Calculated properties

At the PBEsol on HSE06 geometries level, a Si–Si defect pair (Si_Al–Si_Al) in alpha-Al₂O₃ (charge -1, spin 1/2, about C3 symmetry, nucleus: O with 1 Si at 1.79 Å and 3 Al at 1.85 to 2.03 Å, 1.79 Å from the atom with the most spin, mean of 3 alike) (remark: this charge is never the stable one) shows an isotropic ¹⁷O hyperfine coupling a of -66.1 MHz, an axial ¹⁷O hyperfine coupling b (A∥ = a + 2b) of -10.4 MHz, a quadrupole coupling eQVzz/h of ¹⁷O of 1.81 MHz and a net spin on the atom (in its Voronoi cell) of 0.069 electrons. At the HSE06 level, a H–Y defect pair (Hᵢ–Y_Ge) in α-quartz GeO₂ (P3₁21) (charge +1, spin 1/2, about C1 symmetry, nucleus: O with 1 Ge at 1.79 Å and 1 Y at 3.03 Å, with the most spin) (remark: a lower, rearranged state exists) shows an isotropic ¹⁷O hyperfine coupling a of -37.7 MHz, an axial ¹⁷O hyperfine coupling b (A∥ = a + 2b) of -138 MHz, a quadrupole coupling eQVzz/h of ¹⁷O of -14.5 MHz, a field-gradient asymmetry η of 0.83, a net spin on the atom (in its Voronoi cell) of 0.956 electrons and a net s spin on the atom (in its PAW sphere) of 0.012 electrons. According to r2SCAN on HSE06 geometries, F on O's site next to In on Hf's site in monoclinic HfO2 (P21/c) (charge +1, spin 1/2, on the O site with 3 Hf at a mean 2.08 Å, about C1 symmetry, nucleus: O with 2 Hf at 2.14 to 2.26 Å and 1 In at 2.20 Å, with the most spin) (remark: in a test radical the isotropic part was over 25% off the all-electron value) has an isotropic ¹⁷O hyperfine coupling a of -83.1 MHz and an axial ¹⁷O hyperfine coupling b (A∥ = a + 2b) of -104 MHz. According to r2SCAN on HSE06 geometries, a Si–N defect pair (Si_Hf–N_O) in hafnon (HfSiO₄) (charge -2, spin 1/2, about C1 symmetry, nucleus: O with 2 Si at 1.64 to 1.77 Å and 1 Hf at 2.31 Å, 1.77 Å from the atom with the most spin) (remark: in a test radical the isotropic part was over 25% off the all-electron value) has an isotropic ¹⁷O hyperfine coupling a of -85.3 MHz and an axial ¹⁷O hyperfine coupling b (A∥ = a + 2b) of -7.28 MHz. According to HSE06, Tc on Si's site in α-quartz SiO2 (P3221) (charge 0, spin 1/2, about C2 symmetry, nucleus: O with 2 Si at 1.62 Å, 3.5 Å from the atom with the most spin, mean of 2 alike) (remark: the ground state is unsure) has an isotropic ¹⁷O hyperfine coupling a of -0.57 MHz, an axial ¹⁷O hyperfine coupling b (A∥ = a + 2b) of -0.30 MHz, a quadrupole coupling eQVzz/h of ¹⁷O of -5.39 MHz, a field-gradient asymmetry η of 0.25, a net spin on the atom (in its Voronoi cell) of 0.000 electrons and a net p spin on the atom (in its PAW sphere) of 0.001 electrons. At the DD-PBE0 on HSE06 geometries level, a Si–Ge defect pair (Si_Y–Ge_Y) in bixbyite Y₂O₃ (charge +1, spin 1/2, on the Y site with 6 O at a mean 2.28 Å and the Y site with 6 O at a mean 2.28 Å, about C1 symmetry, nucleus: O with 1 Ge at 1.89 Å and 3 Y at 2.37 to 2.47 Å, 1.89 Å from the atom with the most spin) (remark: this charge is never the stable one) shows an isotropic ¹⁷O hyperfine coupling a of -64.6 MHz, an axial ¹⁷O hyperfine coupling b (A∥ = a + 2b) of -17.1 MHz, a quadrupole coupling eQVzz/h of ¹⁷O of -5.04 MHz and a net spin on the atom (in its Voronoi cell) of 0.107 electrons. According to r2SCAN on HSE06 geometries, an Y–Cl defect pair (Y_Zr–Cl_O) in monoclinic ZrO₂ (charge +1, spin 1/2, on the O site with 3 Zr at a mean 2.09 Å, about C1 symmetry, nucleus: O with 3 Zr at 2.21 to 2.30 Å and 1 Cl at 2.37 Å, with the most spin) (remark: this charge is never the stable one; in a test radical the isotropic part was over 25% off the all-electron value) has an isotropic ¹⁷O hyperfine coupling a of -90.6 MHz and an axial ¹⁷O hyperfine coupling b (A∥ = a + 2b) of -110 MHz. According to r2SCAN on HSE06 geometries, a Re dopant on a Ti site (Re_Ti) in rutile TiO₂ (charge 0, spin 3/2, about D2h symmetry, nucleus: O with 3 Ti at 1.92 to 2.00 Å, 4.62 Å from the atom with the most spin, mean of 4 alike) (remark: in a test radical the isotropic part was over 25% off the all-electron value) has an isotropic ¹⁷O hyperfine coupling a of -0.18 MHz and an axial ¹⁷O hyperfine coupling b (A∥ = a + 2b) of -0.17 MHz. According to PBEsol on HSE06 geometries, a Ge dopant on a La site (Ge_La) in A-La₂O₃ (charge 0, spin 1/2, about C3v symmetry, nucleus: O with 5 La at 2.39 to 2.84 Å, 3.39 Å from the atom with the most spin, mean of 3 alike) (remark: this charge is never the stable one) has an isotropic ¹⁷O hyperfine coupling a of -4.28 MHz, an axial ¹⁷O hyperfine coupling b (A∥ = a + 2b) of -1.06 MHz, a quadrupole coupling eQVzz/h of ¹⁷O of 1.34 MHz and a net spin on the atom (in its Voronoi cell) of 0.015 electrons. At the r2SCAN on HSE06 geometries level, a N–Cu defect pair (N_O–Cu_Zn) in ZnO (charge -1, spin 1/2, about C3v symmetry, nucleus: O with 3 Zn at 1.95 Å and 1 Cu at 2.04 Å, 2.04 Å from the atom with the most spin, mean of 3 alike) (remark: in a test radical the isotropic part was over 25% off the all-electron value) shows an isotropic ¹⁷O hyperfine coupling a of -12.6 MHz and an axial ¹⁷O hyperfine coupling b (A∥ = a + 2b) of -5.80 MHz. At the HSE06 level, Al on Mg's site next to interstitial H in MgO (Fm-3m) (charge +1, spin 1/2, about Cs symmetry, nucleus: O with 1 H at 1.91 Å and 6 Mg at 2.06 to 2.18 Å, 1.91 Å from the atom with the most spin, mean of 2 alike) (remark: this charge is never the stable one) shows an isotropic ¹⁷O hyperfine coupling a of -89.5 MHz, an axial ¹⁷O hyperfine coupling b (A∥ = a + 2b) of -21.3 MHz, a quadrupole coupling eQVzz/h of ¹⁷O of -0.64 MHz, a field-gradient asymmetry η of 0.11, a net spin on the atom (in its Voronoi cell) of 0.126 electrons and a net s spin on the atom (in its PAW sphere) of 0.011 electrons. According to DD-PBE0 on HSE06 geometries, a Mn dopant on a Hf site (Mn_Hf) in ordered Hf₀.₅Zr₀.₅O₂ (Pc) (polar orthorhombic phase, Hf and Zr in alternate (001) planes, charge -1, spin 2, about C1 symmetry, nucleus: O with 2 Zr at 2.07 to 2.17 Å, 1 Hf at 2.15 Å and 1 Mn at 2.44 Å, 2.44 Å from the atom with the most spin) has an isotropic ¹⁷O hyperfine coupling a of -6.59 MHz, an axial ¹⁷O hyperfine coupling b (A∥ = a + 2b) of -1.74 MHz, a quadrupole coupling eQVzz/h of ¹⁷O of -1.61 MHz and a net spin on the atom (in its Voronoi cell) of 0.037 electrons. According to r2SCAN on HSE06 geometries, Ga on Sn's site next to interstitial H in rutile SnO2 (P42/mnm) (charge +1, spin 1/2, about C1 symmetry, nucleus: O with 2 Sn at 2.18 Å, 1 Ga at 2.25 Å and 1 H at 2.45 Å, with the most spin) (remark: in a test radical the isotropic part was over 25% off the all-electron value) has an isotropic ¹⁷O hyperfine coupling a of -84.2 MHz and an axial ¹⁷O hyperfine coupling b (A∥ = a + 2b) of -106 MHz. At the r2SCAN on HSE06 geometries level, a N–Cl defect pair (N_O–Cl_O) in beta-Ga₂O₃ (charge +1, spin 1/2, on the O site with 3 Ga at a mean 1.91 Å and the O site with 3 Ga at a mean 1.87 Å, about C1 symmetry, nucleus: O with 3 Ga at 1.80 to 1.95 Å, 2.97 Å from the atom with the most spin) (remark: in a test radical the isotropic part was over 25% off the all-electron value) shows an isotropic ¹⁷O hyperfine coupling a of -5.48 MHz and an axial ¹⁷O hyperfine coupling b (A∥ = a + 2b) of -4.20 MHz. At the PBEsol on HSE06 geometries level, Tc on Ga's site in InGaZnO4 (P2/m) (Ga and Zn ordered in rows, charge 0, spin 2, about Cs symmetry, nucleus: O with 2 Zn at 1.94 to 1.95 Å, 1 Ga at 2.02 Å and 1 Tc at 2.20 Å, 2.2 Å from the atom with the most spin) shows an isotropic ¹⁷O hyperfine coupling a of -23.6 MHz, an axial ¹⁷O hyperfine coupling b (A∥ = a + 2b) of -2.22 MHz, a quadrupole coupling eQVzz/h of ¹⁷O of 0.68 MHz and a net spin on the atom (in its Voronoi cell) of 0.164 electrons. At the HSE06 level, an Y–Y defect pair (Y_Zr–Y_Zr) in zircon (ZrSiO₄) (charge -1, spin 1/2, about Cs symmetry, nucleus: O with 1 Si at 1.68 Å and 2 Y at 2.34 to 2.47 Å, with the most spin) shows an isotropic ¹⁷O hyperfine coupling a of -43.1 MHz, an axial ¹⁷O hyperfine coupling b (A∥ = a + 2b) of -118 MHz, a quadrupole coupling eQVzz/h of ¹⁷O of -13.6 MHz, a field-gradient asymmetry η of 0.46, a net spin on the atom (in its Voronoi cell) of 0.784 electrons and a net s spin on the atom (in its PAW sphere) of 0.011 electrons.